Simulation summary

Q: What does LAK give for HfPt2Ag (I4/mmm)?
A: The volume is 17.3 Å³ per atom.